compound  space group  system  theory  remark  result
amorphous InGaO_x (In/Ga = 1/2)  -  Ga atom (with a share of the trapped electrons; neighbours O at 1.82, 1.88 and 1.90 Å; nearest metal In at 2.58 Å; 1.65 Å from the defect) at an O vacancy with one H 3.6 Å away (charge -1; as H on metal; the missing O was bonded to 1 In and 2 Ga; the metals nearest to the vacant site are In at 1.5 Å, Ga at 1.7 Å, In at 2.5 Å, Ga at 3.0 Å and Ga at 3.3 Å)  r2SCAN ΔSCF  not checked against measurements; a learned potential made the glass; metals trap two of the electrons, and in HSE06 such forms are almost never as stable as charge +1; without the cell's charged background, about 0.2 eV higher per unit of positive charge  XPS chemical shift ΔE_b of the Ga 2p level relative to its mean in the defect-free film -0.85 eV
amorphous In-Ga-Zn-O (In:Ga:Zn = 1:3:6)  -  O atom (neighbours Ga at 1.80 Å (which has 4 O), Zn at 1.91 Å (4 O), Zn at 1.92 Å (4 O)), quenched, defect-free, sample ID 6, 1 eV broadening applied, energy calibrant: measured ZnO peak  LAK with a full core hole on r2SCAN geometries  not checked against measurements; a learned potential made the glass  cross section at the 1st of 4 maxima in the O K-edge NEXAFS spectrum 1.11 Mb; O K-edge absorption cross section at the 2nd of 4 peaks 0.95 Mb; O K-edge XAS peak height (absolute cross section, 3rd of 4 peaks) 0.54 Mb; oxygen K-edge X-ray absorption cross section at peak 4 of 4 0.52 Mb
ferroelectric o-phase (Pca21) HfO2 (001) layer between two grounded O-terminated RuO2 (100) contacts  -  8 cation planes thick, rutile RuO2 strained to fit the film, abrupt single-domain model, polarization counted from cubic fluorite, polarized from bottom to top, with one O moved from the film's outermost layer into the electrode at the bottom interface, one per 79 Å², neutral cell  r2SCAN+rVV10  not checked against measurements; an electrode reconstructed  net electrons gained by the bottom electrode's host atoms from the defect (QTAIM) 0.00; Bader electron transfer from the defect to the top electrode atoms 0.08; q_Bader of the moved O -0.66 e; depth of the moved O beyond the electrode's first metal plane 1.99 angstrom
substitutional Ti on the Ru site in amorphous Ru46W28N26  -  unweighted average over sites  PBEsol on r2SCAN geometries  not checked against measurements; a learned potential made the glass; only 2 sites gave a value  E_sub with μ_Ti and μ_Ru set to the bulk elements -1.97 eV
alpha-Al2O3  R-3c  Ru_Al, charge +1, spin 1, about C1 symmetry, nucleus: O with 3 Al at 1.87 to 2.01 Å and 1 Ru at 1.93 Å, 1.93 Å from the atom with the most spin  HSE06  -  spin-up minus spin-down p occupation in the atom's PAW sphere 0.066 electrons
polar o-HfO2 with 6.25% of the cations replaced by Ho and 1.56% of the O sites left vacant as compensation  -  σ = 0, Hf30Ho2O63 SQS (one configuration), monodomain, direction 1 = longest axis, direction 3 = +P defined from the fluorite structure  LDA  not checked against measurements  piezoelectric tensor component e33 -1.40 C/m2; piezoelectric tensor component e31 -1.03 C/m2; piezoelectric tensor component e32 -1.31 C/m2; piezoelectric tensor component e15 -0.11 C/m2; piezoelectric tensor component e24 0.69 C/m2
atomic hydrogen adsorbed on the Ir(111) surface at a cyclopentadienyl precoverage of 1.9 nm⁻²  -  surface cell area 1.61 nm²  r2SCAN+rVV10//rev-vdW-DF2  the same calculation in rev-vdW-DF2 missed its lab check on clean surfaces; the layer has a lower arrangement that the search missed; the clean surface's cell may differ in width  adsorption energy difference from the bare surface (positive if weaker) -0.02 eV
Ag  Fm-3m  Pb on Ag's site at the coherent twin boundary on (111)  PBEsol on rescaled r2SCAN geometries (VASP)  not checked against measurements  segregation energy at the site closest to the fault plane (negative = bound) -0.034 eV
gas-phase protolysis Rh(CH2CHCH2)3 + CH3C(O)OH → Rh(CH2CHCH2)2(CH3C(O)O) + CH3CHCH2  -  -  transition-state theory with Eckart tunneling on ωB97M-V//ωB97X-D3(BJ)  this method missed its lab check on rates; part of the path wasn't followed, so the barrier may be higher  log₁₀ of the rate coefficient in cm³ molecule⁻¹ s⁻¹ at 100 °C in the high-pressure limit -22.3; log₁₀ of the rate coefficient in cm³ molecule⁻¹ s⁻¹ at 200 °C in the high-pressure limit -20.9; log₁₀ of the rate coefficient in cm³ molecule⁻¹ s⁻¹ at 300 °C in the high-pressure limit -20.0; log₁₀ of the rate coefficient in cm³ molecule⁻¹ s⁻¹ at 400 °C in the high-pressure limit -19.3
wurtzite AlN  -  Zr_Al-H_i, charge -1, Cs symmetry, local vibrational mode: the 3rd highest of 3  r2SCAN  -  change in harmonic wavenumber upon deuteration at the defect's H site -321.4 1/cm; harmonic frequency ratio r = ω(H)/ω(D) for deuterium substitution of the defect's hydrogen 1.352
stibnite Sb2S3  Pnma  Sn_Sb, at the 4c position, 5 × S at ⟨d⟩ = 2.70 Å  DD-RSH-CAM  this method missed its lab check  highest stable charge state 1 e; minimum stable charge state -1 e
Cu  Fm-3m  Mn-Ti pair (Mn on Cu's site and Ti on Cu's site), supercell of 108 sites, pair distance 4.40 Å, ideal sites 4.37 Å apart, 2 shared host neighbours  RPBE on rescaled r2SCAN geometries  the same calculation in r2SCAN missed its lab check on indium's pairs in Cu and Ag  binding energy of the complex (positive if association is favoured) 0.041 eV
am-In2O3  -  In atom (bonded to 6 O at 2.01 to 2.48 Å), quenched structure 7, no defects  LAK on r2SCAN geometries  such values missed their lab check, which had only other elements; a learned potential made the glass  ¹¹⁵In NQCC (C_Q) -190 MHz
rutile SnO2  P42/mnm  In on Sn's site next to In on Sn's site, charge +1, spin 3/2, about C1 symmetry, nucleus: Sn with 6 O at 2.00 to 2.13 Å, 2.13 Å from the atom with the most spin  PBEsol on HSE06 geometries  a lower, rearranged state exists; a state with opposed spins is lower; the ground state is unsure; not a gapped ground state in this method  Voronoi spin population of the atom -0.007 electrons
tetragonal SrTiO3  -  Pd_Ti, charge 0, atom: O with 1 Ti at 1.94 Å, 1 Pd at 1.98 Å and 4 Sr at 2.65 to 2.86 Å, 2.0 Å from the defect  HSE06 ΔSCF on r2SCAN geometries  such values missed their lab check  ΔE_B(O 1s) relative to the same site in the perfect lattice 0.27 eV; ΔE_B(O 1s) relative to the perfect-crystal O site average 0.26 eV
gaseous IrCp(CO)(SMe2)  -  name: carbonyl(cyclopentadienyl)(dimethyl sulfide)iridium  G0W0@ωB97X-D3(BJ)//ωB97X-D3(BJ)  not checked against measurements  binding energy of occupied level 1 counted down from the HOMO, degenerate levels counted once 6.5 eV; binding energy of occupied level 2 counted down from the HOMO, degenerate levels counted once 7.4 eV; binding energy of occupied level 3 counted down from the HOMO, degenerate levels counted once 8.1 eV; binding energy of occupied level 4 counted down from the HOMO, degenerate levels counted once 8.6 eV; binding energy of occupied level 5 counted down from the HOMO, degenerate levels counted once 9.1 eV; binding energy of occupied level 6 counted down from the HOMO, degenerate levels counted once 10.0 eV
amorphous GaZnO_x (Ga/Zn = 2/1)  -  Ga atom (bonded to 4 O; 3.52 Å from the defect) at an O vacancy (charge 0; the missing O was bonded to 2 Ga and 1 Zn; nearest metals Ga at 1.4 Å, Ga at 1.7 Å, Zn at 2.3 Å, Ga at 3.1 Å and Ga at 3.1 Å)  r2SCAN  not checked against measurements; a learned potential made the glass; with the core hole its sign may differ  initial-state contribution to the Ga 1s binding energy shift from the average over Ga atoms in the defect-free film 0.36 eV; Ga 1s BE shift (initial state only, same atom, defective minus pristine) 0.04 eV
dimerized (100) surface of Si0.5Ge0.5 with (2×1) periodicity and one chlorine atom adsorbed on each dimer atom  -  N atom (in N2, which has no bond to the surface; bonded to N; one of 2 alike) of reacted N2O (split into N2 (with no bond to the surface) and O (on Si)), adsorbate coverage of 0.82 per nm²  r2SCAN+rVV10  one random arrangement of the alloy; other products may be lower  N-N bond distance 1.09 angstrom; Δz above the uppermost heavy atom of the adsorbate-free surface 2.5 angstrom
Mn substituting for Cu at the coincidence interface of Al-terminated θ-CuAl2(001) with Ta-terminated WC-type TaN(0001)  -  substituting for Cu 3.1 Å from the interface plane, one solute atom per 1.08 nm², matched at 3:15 surface cells, rotated by 15°, TaN strained by 0.1% and -3.7%  r2SCAN  not checked against measurements; an idealized interface, with no sites tried inside the TaN  segregation energy from substitutional solution in the CuAl2 bulk (negative when the solute is bound) -0.43 eV
amorphous InGaO_x (In/Ga = 1/1)  -  In atom (bonded to 5 O; 3.78 Å from the defect) at interstitial H (charge -1; as H on metal; nearest metals In at 1.7 Å, Ga at 2.7 Å, In at 2.8 Å, Ga at 2.8 Å and Ga at 3.4 Å)  LAK on r2SCAN geometries  such values missed their lab check, which had only other elements; a learned potential made the glass; usually not the lowest form at this charge  ¹¹⁵In NQCC (C_Q) 143 MHz
reaction CoCp2* + O* → Co(Cp)* + cyclo[CH(O)CHCHCHCH]* on Co(0001)  -  -  RPBE//rev-vdW-DF2  only an estimate, as no saddle converged  activation energy E_a (reference: reactants adsorbed separately) 1.71 eV
gas-phase protolysis ScCp2Cl + HCl → ScCpCl2 + CpH  -  -  r2SCAN-D4//ωB97X-D3(BJ)  the same calculation in ωB97M-V missed its lab check on transition metals' reaction enthalpies  reaction enthalpy ΔH_r (298 K) -2.0 kJ mol⁻¹
amorphous In-Ga-Zn-O (In:Ga:Zn = 2:3:1)  -  O atom (bonded to 1 In and 2 Ga at 1.83 to 2.12 Å), quenched structure 3, no defects  r2SCAN with semicore states  such values missed their lab check; a learned potential made the glass  ¹⁷O C_Q 5.76 MHz
interstitial F at the coincidence interface of tetragonal MoSi2(110) with N-terminated wurtzite AlN(000-1)  -  solute coverage 1 atom per 0.71 nm², 4:9 coincidence cell, 0.1° rotation, AlN strained -2.8% and -3.1%  PBEsol  not checked against measurements; an idealized interface, with no sites tried inside the AlN  lowest segregation energy relative to an interstitial site in bulk MoSi2 (negative = favored) -5.57 eV